DFT results

dried amorphous SiO2, with strained, exposed Si and 1.4 free OH per nm², HfCl4 adsorbed on a full inhibitor layer of (dimethylamino)trimethylsilane (bound by SiMe3(NMe2) → SiC3H9* + C2H6N*; 0.7 per nm²), 1.45 nm² cell by HSE06-D3(BJ)//r²SCAN+rVV10 (remark: not checked against measurements; one patch of a glass that a learned potential made; the slab has a lower form) → molecular adsorption energy (negative if bound) -1.07 eV
bare Ru(0001) surface, tris(tert-butoxy)(hydroxy)silane adsorbed on a full inhibitor layer of butanethiol (bound by BuSH → C4H9S* + ½ H2; 5.7 per nm²), less one molecule per cell,, 1.57 nm² cell by transition-state theory on optB88-vdW//r²SCAN+rVV10 (remark: not checked against measurements; with estimated vibrations) → log10 of the rate constant of molecular desorption in s⁻¹ (150 °C) 8.6, log10 of the rate constant of molecular desorption in s⁻¹ (250 °C) 10.8, log10 of the rate constant of molecular desorption in s⁻¹ (350 °C) 12.2
amorphous HfO2 with 6.7 OH per nm², reaction Hf(NEtMe)4 → HfC12H32N4(H)* (in which the surface's O-H bond parts, with what it took from the surface in brackets; Hf(NEtMe)4 = tetrakis(ethylmethylamido)hafnium) at a full inhibitor layer of (dimethylamino)trimethylsilane (bound by SiMe3(NMe2) + H* → SiC3H9* + C2H7N; 2.5 per nm²), 1.19 nm² cell, gas at 10 Pa by transition-state theory on ωB97M-V//r²SCAN+rVV10 (remark: not checked against measurements; a product has no bond to the surface, and might desorb; an unconfirmed saddle; one patch of a glass that a learned potential made; the product can fall back, so it assumes a further step that takes 1 s; with estimated vibrations) → log10 of the net rate per site in s⁻¹, ignoring competing reactions (150 °C) -10.8, log10 of the net rate per site in s⁻¹, ignoring competing reactions (250 °C) -12.3, log10 of the net rate per site in s⁻¹, ignoring competing reactions (350 °C) -13.2
bare W(110) surface, reaction [C4H9S]* + HfCp2Cl2 → Cl* + [C4H9S]Hf(C5H5)2Cl (HfCp2Cl2 = dichlorobis(cyclopentadienyl)hafnium) at a full inhibitor layer of butanethiol (bound by BuSH → C4H9S* + ½ H2; 6.1 per nm²), 1.48 nm² cell, gas at 10 Pa by transition-state theory on r²SCAN+rVV10 (remark: not checked against measurements; an inhibitor lifts off the surface, over an unknown barrier; from a constrained structure, not a true saddle; the final products' energy is unknown; with estimated vibrations) → log10 of the net rate per site in s⁻¹, ignoring competing reactions (150 °C) -69.1, log10 of the net rate per site in s⁻¹, ignoring competing reactions (250 °C) -56.3, log10 of the net rate per site in s⁻¹, ignoring competing reactions (350 °C) -47.5
bare TiN(100), reaction C2H5S* → C2H5* + S* at a full inhibitor layer of diethyl disulfide (bound by Et2S2 → 2 C2H5S*; 2.8 per nm²), 1.78 nm² cell by transition-state theory on optB88-vdW//r²SCAN+rVV10 (remark: r2SCAN+rVV10 missed its lab check on layers' densities and losses; a lower path may exist; the loss may only thin the layer; the product can fall back, so it assumes a further step that takes 1 s; the products may lie far above their lowest places; with estimated vibrations) → log10 of the net rate per site in s⁻¹, ignoring competing reactions (150 °C) -15.8, log10 of the net rate per site in s⁻¹, ignoring competing reactions (250 °C) -12.7, log10 of the net rate per site in s⁻¹, ignoring competing reactions (350 °C) -10.7, log10 of the net rate per site in s⁻¹, ignoring competing reactions (450 °C) -9.2